First-principles data

Formula  Space group  Case  Method  Remark  Calculated minimum direct band gap [eV]  observed
Hf2 S1 Se5 Ti1  P3m1  under biaxial strain of +1.5% in the (0001) plane  DFT (LDA)  doubtful: the gap is so narrow that the bands may be crossed or inverted  0.201  -
Ag2 S4 Si1 Zn1  Pc  -  N12  -  2.170  optical gap 3.28 eV
Sc2TiO5  Cmcm  -  DFT-PBEsol  -  3.252  -
C3H6N8  P-1  at 4 GPa  r2SCAN+D3(BJ)-ATM  -  4.224  -
Ca5 O15 Sb3 Ta1  P3m1  -  DFT-HSE06  -  3.198  -
Na2LiCa6N3Se3  C2/m  +3% biaxial strain in the (100) plane, other dimensions held  DFT-PBEsol  -  0.753  -
Mg4 S1 Se6 Te1 Zn4  Cm  -  DFT-r2SCAN  -  1.839  -
wolframite-type gallium tantalate  -  under biaxial strain of +3% in the (001) plane, other dimensions fixed  SG4  -  3.542  -
B3 Li1 S5  P1  -  r2SCAN50  -  6.200  -
Pt2 S6 Ti1  R-3  -  B3PW91  -  2.279  -
Au2 Na1 P2 Rb3  Pm  -  DFT-HSE06  -  1.426  -
sodium octafluorotantalate  C2/c  under biaxial strain of +1% in the (100) plane  DFT-HSE06  -  7.154  -